Calculated properties

Compound & Theory & Remark & Step-edge exchange rate per path for adatom descent at 25 °C [s⁻¹] & Step-edge exchange rate per path for adatom descent at 100 °C [s⁻¹] & Step-edge exchange rate per path for adatom descent at 250 °C [s⁻¹] & Step-edge exchange rate per path for adatom descent at 400 °C [s⁻¹] \\
\hline
isolated Al adatom at the A step of stepped Co(0001) (square microfacet) & transition-state theory on r²SCAN+rVV10 with RPBE's prefactor & this method missed its lab check on barriers; the prefactor is assumed, and may be tenfold off & 750000 & 1.5e+07 & 4.4e+08 & 2.9e+09 \\
isolated Mn adatom at the A step of stepped Re(0001) (square microfacet) & transition-state theory on PBEsol with r²SCAN+rVV10's prefactor & the same calculation in r2SCAN+rVV10 missed its lab check on barriers; functionals disagree on its spin; the prefactor is assumed, and may be tenfold off & 180 & 18000 & 3.3e+06 & 5.9e+07 \\
Al/Al(111), single adatom at a B-type step with alternating Al and Ge edge atoms & transition-state theory on r²SCAN+rVV10 & this method missed its lab check on barriers; the adatom is metastable, as it's lower once it enters or rearranges the surface; the added element's arrangement is assumed; the prefactor is assumed, and may be tenfold off; only a scale, as the barrier is under 3 kT & 1.8e+12 & 2.2e+12 & 2.6e+12 & 2.9e+12 \\
a single Mn adatom at a B step (with a triangular microfacet) of Hf(0001) & transition-state theory on PBEsol & the same calculation in r2SCAN+rVV10 missed its lab check on barriers; functionals disagree on its spin; the prefactor is assumed, and may be tenfold off & 8e+06 & 9.5e+07 & 1.6e+09 & 7.6e+09 \\
isolated Zr adatom at the A step of stepped Cu(111) (square microfacet) & transition-state theory on RPBE with r²SCAN+rVV10's prefactor & the same calculation in r2SCAN+rVV10 missed its lab check on barriers; the adatom is metastable, as it's lower once it enters or rearranges the surface; the prefactor is assumed, and may be tenfold off; only a scale, as the barrier is under 3 kT & 9e+11 & 1e+12 & 1.2e+12 & 1.3e+12 \\
isolated Zr adatom at the A step of stepped Rh(111) (square microfacet) & transition-state theory on r²SCAN+rVV10 with PBEsol's prefactor & this method missed its lab check on barriers; the slab's magnetism may be an artefact; the prefactor is assumed, and may be tenfold off & 2.6e+06 & 4.1e+07 & 9.4e+08 & 5.3e+09 \\
a single Zr adatom at an A step (with a square microfacet) of Ti(0001) & transition-state theory on r²SCAN+rVV10 with PBEsol's prefactor & this method missed its lab check on barriers; the prefactor is assumed, and may be tenfold off & 30 & 4700 & 1.5e+06 & 3.5e+07 \\